At the harmonic transition-state theory on r²SCAN+rVV10//rev-vdW-DF2 level, the reaction SiH3OH* → SiH2OH* + H* on Mo(111) (remark: the same calculation in rev-vdW-DF2 missed its lab check on barriers; it probably has a faster way to split) shows a log₁₀ of the forward rate constant k$_{f}$ (s⁻¹) at 200 °C of 12.8, a log₁₀ of the forward rate constant k$_{f}$ (s⁻¹) at 300 °C of 12.8, a log₁₀ of the forward rate constant k$_{f}$ (s⁻¹) at 400 °C of 12.9, a 300 °C reverse rate constant per site at unit coverages, log10(k/s⁻¹) of -1.8 and a log10 γ at 300 °C, γ = reaction probability per gas-surface collision of 0.0.